First-principles data

1. ordered Zn0.5Cd0.5Te (I-42d, #122): HSE06@PBE theoretical minimum vertical band gap 1.752 eV
2. HfNCl (R-3m), +1.5% biaxial strain in the (0001) plane: PET-MAD-S 1.6+D3(BJ) (machine-learned potential) volume per atom 17.4 Å3/atom